Calculated properties

SCAN gives beta-MgMoO4 (space group C2/m) a median optical transition energy E_med of 7.790 eV.

r2SCAN gives Pb3SnSe2Te2 (space group Imm2) a median optical transition energy E_med of 2.304 eV.

mBJ gives zinc selenide (ZnSe) (space group C222) a median optical transition energy E_med of 5.681 eV.

DD-RSH-CAM gives SnGa4Mg2GeN8 (space group Amm2) a median optical transition energy E_med of 8.752 eV.